amorphous SiO2 with 4.1 OH per nm², reaction RuCpEt(CO)2 → Ru(C5H5)Et(CO)* + CO (RuCpEt(CO)2 = dicarbonyl(cyclopentadienyl)(ethyl)ruthenium), 1.45 nm² cell, gas at 10 Pa by transition-state theory on HSE06-D3(BJ)//r2SCAN+rVV10 (remark: r2SCAN+rVV10 missed its lab check on sticking probabilities; one patch of a glass that a learned potential made; the slab has a lower form; with estimated vibrations) -> log10 of the net rate per site in s⁻¹, ignoring competing reactions (150 °C) -16.6, log10 of the net rate per site in s⁻¹, ignoring competing reactions (250 °C) -13.6, log10 of the net rate per site in s⁻¹, ignoring competing reactions (350 °C) -11.6, log10 of the net rate per site in s⁻¹, ignoring competing reactions (450 °C) -10.0